Simulation summary

- monoclinic NbW₃CN₃ (space group No. 8), under biaxial strain of +3% in the (001) plane: PBEsol near-Fermi-level density of states (DOS, window half-width ≈ 0.2 eV) 0.374 states/eV per atom, strain energy 46.95 meV/atom, mean in-plane stress (negative in compression) 23.41 GPa
- L12 PdAu₃ (space group No. 221): PBE near-Fermi-level density of states (DOS, window half-width ≈ 0.2 eV) 0.377 states/eV per atom